First-principles data

crystal  space group  theory  remark  result
manganese sulfide (MnS)  Amm2  r²SCAN  -  effective mass of holes in the a direction 0.48 m_e; hole eff. mass (c direction) 5.0 m_e; mh* along b 20 m_e
Y3Ni4B4N3  I4/mmm  r²SCAN  -  small-sphere absorption in water over the 400–700 nm range 20 μm²/μm³; small-sphere absorption in water over the 700–1350 nm range 11 μm²/μm³
Mg2Co3O8  P63mc  r2SCAN+U  -  E_f -1.6 eV atom⁻¹
AmI4  P-1  r2SCAN+rVV10  -  Am-projected spin moment magnitude from a calculation with spin-orbit coupling 5.90 Bohr magnetons; net spin moment with SOC 5.89 μB per formula unit
ordered In1.5Ga0.5O3  Cmc21  r2SCAN shifted to the HSE06 gap  -  real part of the refractive index for E ∥ a at 589 nm 2.08; nb(589 nm) 2.07; index of refraction along c at a wavelength of 589 nm 2.10
PdTeO4  C2/c  r²SCAN  -  mh* along b 4.7 m_e; mh* (⊥ ab plane) 6.4 m_e; effective mass of holes in the a direction 48 m_e
Y2Ir9B6  P6/mmm  r²SCAN  -  elastic constant C11 423 GPa; elastic constant C12 167 GPa; elastic constant C13 151 GPa; elastic constant C33 541 GPa; elastic constant C44 132 GPa
La2O2(O2)  Amm2  r²SCAN  -  slope of Eg versus pressure -5.6 meV/GPa; theoretical derivative of the band gap with respect to ln V 0.56 eV; theoretical slope of the minimum direct gap vs. ln(V/V0) -1.51 eV; B 102 GPa
Nb5Ge2As  I4/mcm  r²SCAN  -  mean imaginary dielectric constant ε₂ due to interband transitions at wavelengths of 800 to 2500 nm 39
V3Cr2Ga  P4/mmm  r²SCAN  With all its spins parallel, the crystal lies 26 meV per spin above this order in r2SCAN, which is far less than in the model. So its spins don't follow the model, and none of these values can be relied on  avg. spin mag. moment per Cr (own + induced) 1.56 Bohr magnetons
TlCrO4  Pnma  r²SCAN  -  volume 15 Å^3/atom
Ti2Ni4Al3  P-3m1  r²SCAN  -  imaginary part of the dielectric constant due to interband transitions at 3 eV 24; imaginary part of the dielectric constant due to interband transitions at 5 eV 7.9